Simulation summary

r2SCAN shifted to the HSE06 gap predicts that Li2InIO6 (space group R3) has a refractive index at 589 nm (across c) of 1.95 and a refractive index at 589 nm (along c) of 1.96.
DFT (r2SCAN) gives Y2Al3Ge (space group Pmm2) a states at the Fermi level per eV per atom of its element (Y 4d) of 0.62, a states at the Fermi level per eV per atom of its element (Al 3p) of 0.21, a states at the Fermi level per eV per atom of its element (Ge 4s) of 0.012 and a states at the Fermi level per eV per atom of its element (Ge 4p) of 0.11.
r2SCAN+rVV10 predicts that InY5Te4 (space group I4/m) has a shear modulus of 35.3 GPa, a Young's modulus of 89.1 GPa, a Poisson ratio of 0.26, a density of 6.07 g/cm³, a hydrostatic bulk modulus of 62.7 GPa and a universal anisotropy index of 1.8.
DFT (r2SCAN) gives NiNbTa (space group Ima2) an interband ε2 (0.5 eV) of 82, an interband ε2 (0.75 eV) of 69, an interband ε2 (1 eV) of 55, an interband ε2 (1.25 eV) of 43, an interband ε2 (1.5 eV) of 37 and an interband ε2 (2 eV) of 26.